Computed values

PBEsol on rescaled r²SCAN geometries run on Cu (space group Fm-3m), suspended (110)-oriented film, 0.76 nm in thickness,, 6 atomic layers thick, top surface covered by an ordered chlorine overlayer at 5.5 atoms nm⁻², T = 300 K, current ∥ [001] (remark: not checked against measurements) finished: ballistic conductance per unit width at E − E_F = -0.2 eV = 6.95 G₀/nm, ballistic conductance per unit width at E − E_F = -0.1 eV = 7.30 G₀/nm, ballistic conductance per unit width at E − E_F = +0.1 eV = 8.60 G₀/nm, ballistic conductance per unit width at E − E_F = +0.2 eV = 8.39 G₀/nm
optB86b-vdW on r²SCAN geometries run on AlRu (space group Pm-3m), solute Mn atoms, Δμ_i ≤ 0 and vacancy E_f ≥ 0 as the only bounds on the rich limits, no limits from other compounds (remark: the same calculation in r2SCAN missed its lab check; this route is in doubt) finished: equilibrium activation energy for diffusion by the Ru vacancy mechanism, relative to its most stable site (Ru-rich limit) = 4.48 eV, equilibrium activation energy Q for diffusion via Al vacancies in the Ru-rich limit, measured from its lowest-energy site = 6.42 eV, equilibrium activation energy Q for diffusion via Ru vacancies in the Al-rich limit, measured from its lowest-energy site = 2.59 eV, equilibrium activation energy for diffusion by the Al vacancy mechanism, relative to its most stable site (Al-rich limit) = 9.55 eV
r²SCAN+rVV10 run on MgCp2 adsorbed on bare Ru(0001), associative (non-dissociative) adsorption at 0.99 nm⁻² (remark: partly dissociated, with a bond stretched by over 18%) finished: slab deformation energy = 0.32 eV, deformation energy of the adsorbate = 4.31 eV, E_int between the deformed adsorbate and surface = -7.44 eV, nonlocal vdW term of the adsorption energy = -1.15 eV
r²SCAN+rVV10 run on a free-standing (100) film of 5 cation layers cut from cubic (fluorite, Fm-3m) CeO2, bare (remark: the same calculation in HSE06 missed its lab check; the k-mesh can miss a band edge) finished: ionization energy from the bulk VBM averaged over both surfaces = 7.55 eV
r²SCAN+rVV10 run on a-Si3N4 with coverages of 4.3 nm⁻² for F and 4.3 nm⁻² for NH, etch step (*N)3SiF + COF2(g) → (*N)2SiF2 + *N(COF) (COF2 breaking the Si-N back bond), at the Si atom initially bonded to one F (1.58 Å) and three N (1.73, 1.77, 1.80 Å), 1.77 Å bond cleaved, 1.16 nm² surface cell (remark: its edge-sharing tetrahedra may be unusually reactive; one patch of a glass that a learned potential made; one site of one small amorphous model; the surface is metastable, as it has a lower form) finished: out-of-plane dipole change per cell with the reaction products still adsorbed (relative to the surface before reaction, positive outwards) = -0.46 e Å
r²SCAN+rVV10 run on H-terminated Si0.5Ge0.5(100)-(2×1) with one H per dimer atom, etch step (*Ge)2(*GeH)Si(OH) + H2O(g) + H2O(g) → (*Ge)(*GeH)Si(OH)2 + *GeH + H2O(g) (H2O breaking the Si-Ge back bond, with a second H2O as the proton's relay), at the Si atom initially bonded to one O (1.66 Å) and three Ge (2.39, 2.39, 2.46 Å), 2.39 Å bond cleaved, 1.22 nm² surface cell (remark: one random arrangement of the alloy) finished: ΔZPE‡ (relative to the adsorbed state) = -0.14 eV, ΔE_ZPE of the transition state vs. separated reactants = 0.06 eV, ZPE contribution to E_coads of both molecules before reaction = 0.20 eV, zero-point contribution to ΔE_rxn from separated reactants to separated products = 0.01 eV
ωB97M-V//ωB97X-D3(BJ) run on gaseous ZrCpH3, name: (cyclopentadienyl)trihydridozirconium finished: C 2p contribution to the orbital from which the electron is removed in vertical ionisation = 84 %, Zr 4d contribution to the orbital from which the electron is removed in vertical ionisation = 12 %, RMS radius of the orbital vacated by vertical ionization = 1.7 angstrom
r²SCAN+rVV10 run on Sn (single atom) / free-standing pristine 1L 1T-ZrS2 (remark: this method missed its lab check; may not be converged) finished: E_b at the lowest-energy site, relative to the free atom (positive = bound) = 2.45 eV, transition-state energy for penetration relative to the free atom = 1.63 eV, energy change on moving one Sn atom from the bulk to its most stable site = 0.94 eV, energy of the penetration transition state referenced to bulk Sn = 5.02 eV
r²SCAN+rVV10 run on single S atom adsorbed on a free-standing 2H-MoS2 monolayer at +4% biaxial strain finished: thermodynamically stable charge state with the Fermi level at mid-gap = 0.00 e
PBEsol (partly with r²SCAN force constants) + T-matrix and Boltzmann transport run on diamond (C), point defect Cl_i, q = -1, no scattering by free electrons or holes (remark: the same calculation in r2SCAN missed its lab check on dopants that give free carriers; from a small supercell, whose images affect the defect strongly) finished: defect concentration at which κ_latt(300 K) is 10% below its defect-free value = 1.5e+18 cm⁻³, defect concentration at which κ_latt(300 K) is 50% below its defect-free value = 2.1e+19 cm⁻³
DFT-HSE06 run on C-type Dy2O3, point defect B_O, μ_i = μ_i(pure element) for every species (remark: the guest's 4f shell is frozen; not checked against measurements) finished: defect formation energy with E_F halfway between the VBM and CBM = 5.46 eV, equilibrium charge state for a mid-gap Fermi level = 4 e, formation energy E_f of the defect with charge +4 for a Fermi level at the top of the valence band = -5.48 eV, formation energy E_f of the defect with charge +3 for a Fermi level at the top of the valence band = -2.75 eV, formation energy E_f of the defect with charge +2 for a Fermi level at the top of the valence band = 0.71 eV, formation energy E_f of the defect with charge 0 for a Fermi level at the top of the valence band = 9.05 eV
PBE0-D3(BJ)//ωB97X-D3(BJ) run on gaseous MoF2Cl2⁻, quartet, anion of: dichlorodifluoromolybdenum (remark: the doublet is spin-contaminated, so the true gap may differ much) finished: change in electronic energy from quartet to doublet = 0.54 eV
PBEsol + a Boltzmann size-effect model run on In2LiRu (space group Fm-3m), Fuchs–Sondheimer p = 0, no grain-boundary scattering, averaged over orientations (remark: not checked against measurements; its bulk resistivity comes from a calculation that missed its lab check) finished: thin-film resistivity at 295 K and 5 nm thickness = 19.4 micro-ohm cm, thin-film resistivity at 295 K and 10 nm thickness = 14.9 micro-ohm cm, thin-film resistivity at 295 K and 20 nm thickness = 12.4 micro-ohm cm, thin-film resistivity at 295 K and 50 nm thickness = 11.0 micro-ohm cm
scalar-relativistic r²SCAN run on isolated neutral Li–Al atom pair, most stable electronic state found, plus sign indicates excess positive charge on the Al side finished: dipole moment at R = 0.6 Å = -0.15 D, dipole moment at R = 0.7 Å = -0.47 D, dipole moment at R = 0.8 Å = -0.81 D, dipole moment at R = 0.9 Å = -1.12 D, dipole moment at R = 1 Å = -1.36 D, dipole moment at R = 1.1 Å = -1.52 D
ωB97M-V//ωB97X-D3(BJ) run on gaseous 4-MeOC6H4NH2, name: 4-methoxyaniline finished: vertical IE = 7.38 eV, adiabatic ionization potential = 6.94 eV
DFT-PBEsol run on RuSi (space group Pm-3m), oxygen atoms inserted at random interstitial positions, 2.8 for every 100 atomic sites of the perfect crystal finished: crystal density = 8.52 g cm⁻³, volume change relative to the perfect crystal with the same number of lattice sites (uncertainty at least 0.5 percentage points) = 2.4 %
r²SCAN+rVV10 run on rearranged form of amorphous SiO2 with F, after adsorbing 1.4 HF per nm², removal of one surface atom as H2O(g), 1.45 nm² cell (remark: not checked against measurements; a rebuilt layer, which a real surface needn't reach; an upper bound; one patch of a glass that a learned potential made) finished: removal energy of the most easily removed site found, with surface species providing any ligands = 5.62 eV
HSE06 on r²SCAN geometries run on a-InGaO (In:Ga = 1:2), O atom (of a hydroxyl; neighbours Ga at 1.92 Å (which has 5 O), In at 2.27 Å (6 O); H at 0.978 Å; 0.98 Å from the defect) at interstitial H (charge -1; as a hydroxyl; nearest metals Ga at 2.3 Å, Ga at 2.6 Å, Ga at 2.7 Å, In at 2.8 Å and Ga at 3.1 Å) (remark: such values missed their lab check; a learned potential made the glass; metals trap two of the electrons, and in HSE06 such forms are almost never as stable as charge +1; includes a lasting rearrangement of the glass) finished: ¹⁷O quadrupole coupling constant (C_Q) = 6.86 MHz, asymmetry parameter η of the electric field gradient tensor = 0.56
DFT-r2SCAN run on diamond cubic Si (space group Fd-3m), Au on Si's site next to N on Si's site, charge -1, Cs symmetry, local vibrational mode: the highest of 2 finished: harmonic ¹⁴N → ¹⁵N isotope shift for the defect N atom = -17.3 cm⁻¹
transition-state theory on rev-vdW-DF2//r²SCAN+rVV10 run on bare WC(0001), ending in W, reaction MoCl5 → MoCl4* + Cl* at a full inhibitor layer of aniline (bound by aniline → C6H6N* + ½ H2; 3.4 per nm²), less one molecule per cell,, 0.88 nm² cell, gas at 10 Pa (remark: not checked against measurements; from a constrained structure, not a true saddle; the true top may be higher; with estimated vibrations) finished: activation energy for reaction out of the adsorbed state from the Arrhenius equation at 400 °C = 0.51 eV, log10 of the surface reaction rate constant relative to the adsorbed state, k in s⁻¹, T = 400 °C = 9.4, base-10 logarithm of the reverse rate coefficient in s⁻¹ at 400 °C = 11.9, log10 of the forward rate per site in s⁻¹ at 400 °C, ignoring the reverse reaction = 4.1
HSE06 on r²SCAN geometries run on amorphous InGaZnO_x (In/Ga/Zn molar ratio 5/1/3), Zn atom (bonded to 5 O; to 4 O without the defect; 3.96 Å from the defect) at interstitial H (charge -1; as H on metal; nearest metals In at 2.0 Å, In at 2.1 Å, In at 2.3 Å, Zn at 2.8 Å and Ga at 3.4 Å) (remark: such values missed their lab check; a learned potential made the glass; usually not the lowest form at this charge) finished: ⁶⁷Zn quadrupolar coupling constant C_Q = -11.4 MHz
a collision-limit estimate on ωB97M(2)//PBE0-D3(BJ) run on gas-phase reaction TaF4Cl → TaF4 + Cl (remark: not checked against measurements) finished: log10 k_∞ (s⁻¹), upper bound, 200 °C = -28.7, log10 k_∞ (s⁻¹), upper bound, 300 °C = -20.8, log10 k_∞ (s⁻¹), upper bound, 400 °C = -15.2
scalar-relativistic ωB97M-V run on an isolated pair of neutral Ga and Zr atoms, lowest electronic state found, relative to the separate atoms (remark: not checked against measurements) finished: potential energy of interaction with the atoms 2.2 Å apart = -0.299 eV, potential energy of interaction with the atoms 2.4 Å apart = -1.034 eV
r²SCAN + Boltzmann transport with a constant mean free path run on D022 Ni3V, structure optimized with r2SCAN (remark: this method missed its lab check; a component's sign depends on the scattering that is assumed) finished: ordinary Hall coefficient R_0 at 295 K in a weak field parallel to a (negative for electron-like carriers) = 0.971 ×10⁻¹⁰ m³/C, weak-field ordinary Hall constant at 295 K for a c-axis field (positive if hole-like) = -0.310 ×10⁻¹⁰ m³/C, directional mean of the ordinary Hall coefficient for ω_cτ ≪ 1 at 295 K (R_H < 0 for electrons) = 0.544 ×10⁻¹⁰ m³/C